First-principles data

We ran HSE on Au$_{2}$CdSiSe$_{3}$Te (Cm) and found that its E$_{f}$ is -0.28 eV atom⁻¹. We ran HSE on Hf$_{2}$Ni$_{2}$SiGe$_{3}$ (Amm2) and found that its mean density of states in a window of roughly ±0.2 eV centred on E$_{F}$ is 0.184 states/eV per atom.